crystal & space group & theory & lowest zone-center optical phonon frequency (negative if imaginary) [cm⁻¹] \\
\hline
Hf$_3$Au$_2$ & I4/mmm, No. 139 & PET-OMAD-S (machine-learned potential) & 79.47 \\